DFT results

- ScVMo2 in P2/m: PBEsol lowest optical phonon frequency at Γ (imaginary shown as negative) 125.5 cm^-1
- Sc2YInO6 in #146, +0.5% biaxial strain in the (0001) plane: LDA strain energy per atom 0.564 meV/atom, half-trace of the in-plane stress tensor (compression negative) 1.742 GPa
- Co3O4 in #227: RPBE (remark: doubtful) calculated electronic band gap 0.0 eV
- ordered Ge0.5Si0.5O2 in #65, on the lattice of SnSiO4: r2SCAN (remark: without LO-TO splitting) highest optical phonon frequency at Γ 739 cm^-1
- MoS2, sheet, +1.6% uniaxial strain in its plane, at right angles to a shortest lattice vector, other dimensions held: LDA electron affinity (EA) 4.4 eV
- NaBCl4 in Cmcm: AM05 (remark: doubtful: it includes the strain energy of another functional's geometry) formation enthalpy -1.2 eV/atom
- TiSiO4 in #166, at 2 GPa: PBE m_e* 1.25 m₀
- SnHf3O8 in P3m1: PBE calculated lowest direct bandgap 4.082 eV
- NbC in #194: AM05 density of states within about 0.2 eV of the Fermi energy 0.482 states/eV per atom
- VAlO3 in #161, no spin: PBE lattice constant a 4.903 Å, unit-cell parameter c 13.45 Å, crystallographic density D_x 4.479 g cm⁻³, mean distance to the closest neighbouring atom 1.898 Å
- Na3HfF8 in #63, -1.5% biaxial strain in the (010) plane: PBE mean atomic volume 16 Å³ per atom
- Pt3PdGe2Si2 in Pm, on the lattice of Pt3NiGe2Si2: PBEsol density of states within about 0.2 eV of the Fermi energy 0.238 states/eV per atom
- Ni3Fe in #139, +1.2% biaxial strain in the (001) plane: PBEsol lattice constant a 3.526 Å, unit-cell parameter c 6.872 Å, crystallographic density D_x 9.014 g cm⁻³, mean distance to the closest neighbouring atom 2.462 Å, d_min(Ni–first shell) 2.462 Å, longest center-to-vertex distance in the Ni coordination polyhedron 2.493 Å
- ordered WS1.25Se0.75 in #156: optB88-vdW (remark: doubtful: it includes the strain energy of another functional's geometry) formation enthalpy -0.8 eV/atom
- Mg3CdCo2Te6 in Pm: SevenNet-l3i5 (machine-learned potential) formation enthalpy -0.4 eV/atom
- HgCr2O5 in #63: PBE+U magnetization M 0.0 μB per atom
- Au3Ag4In5 in #156, -1% biaxial strain in the (0001) plane: PBE+D3(BJ) density of states within about 0.4 eV of the Fermi energy 0.333 states/eV per atom, strain energy per atom 1.735 meV/atom, half-trace of the in-plane stress tensor (compression negative) -1.348 GPa
- CaCoNiP2 in #119, on the lattice of CaCoNiAs2: r2SCAN density of states within about 0.2 eV of the Fermi energy 0.780 states/eV per atom
- AlB2-type WB2: MACE-MPA-0 (machine-learned potential) (remark: without LO-TO splitting) highest optical phonon frequency at Γ 822 cm^-1
- Co2OS in #160: PBE mean atomic volume 11 Å³ per atom
- TiPtSi in #216: GW (G₀W₀@PBE) calculated lowest direct bandgap 2.305 eV
- PbTi2SnO6 in #123: r2SCAN (remark: doubtful) m_e* 0.68 m₀
- alpha-cristobalite SiO2 in P41212, +2.25% shear strain between [110] and [001]: r2SCAN strain energy per atom 1.702 meV/atom, shear stress component 1.694 GPa
- TiNF in #216: PBE (remark: without LO-TO splitting) highest optical phonon frequency at Γ 513 cm^-1
- GeSb2Te4, sheet: LDA calculated lowest direct bandgap 0.529 eV
- Fe3Ni3Cd2C2 in #99: PET-OMat-S (machine-learned potential) C44 58.13 GPa, VRH Poisson's ratio 0.323, polycrystalline longitudinal sound velocity 5.521 km s⁻¹, polycrystalline shear wave velocity 2.823 km s⁻¹, Debye temperature from elastic constants 416.8 K
- ordered ZnS0.5Se0.5 in #156, +1.5% uniaxial strain along [11-20], other dimensions held: PET-OMat-S (machine-learned potential) (remark: without LO-TO splitting) highest optical phonon frequency at Γ 279 cm^-1
- Ta3CN2 in #12, +1% uniaxial strain along [100]: PBEsol calculated electronic band gap 0.0 eV
- Na4ZrCO6 in #5: mBJ m_e* 2.04 m₀
- CdMg2Sn in F-43m: PET-OMat-S (machine-learned potential) lowest optical phonon frequency at Γ (imaginary shown as negative) 73.08 cm^-1
- TiCu3Al8 in C222: PBEsol density of states within about 0.4 eV of the Fermi energy 0.414 states/eV per atom
- TaNbW2Mo2 in #38, -1% uniaxial strain along [010]: PBEsol density of states within about 0.2 eV of the Fermi energy 0.475 states/eV per atom, strain energy per atom 1.577 meV/atom, tension-positive uniaxial stress -2.950 GPa